- Cu2Al3 (space group P-3m1), r2SCAN-optimized geometry: DFT (PBEsol) mean Fermi velocity 10.2 ×10⁵ m/s
- SiBr2* → SiBr* + Br* on Si-terminated C54-TiSi2(111) (17.6 preadsorbed Si/nm²), supercell area of 1.36 nm²: RPBE//rev-vdW-DF2 (remark: the layer has a lower arrangement that the search missed; the barrier may be far too high, as the path may not begin at the reactant's lowest pose; the surface itself rearranges; the layer rearranges into a lower form than its reference; the search may have missed a lower arrangement of the layer; the clean surface's value is doubtful) energy of the transition state less that on the clean surface, both relative to the gas -0.92 eV
- gas-phase dissociative electron attachment e⁻ + SiMe3(NEtMe) → SiMe2(NEtMe)⁻ + CH3: B2GP-PLYP-D3(BJ)//ωB97X-D3(BJ) (remark: not checked against measurements) thermochemical threshold energy at 0 K 3.00 eV
- wurtzite Al0.75Sc0.25N containing 2.08 at.% indium relative to total cations, stress-free, Al35Sc12InN48 SQS supercell, one configuration, monodomain: r²SCAN+rVV10 (remark: not checked against measurements) elastic constant C11 328 GPa, elastic constant C12 147 GPa, elastic constant C13 129 GPa, elastic constant C33 252 GPa, elastic constant C44 103 GPa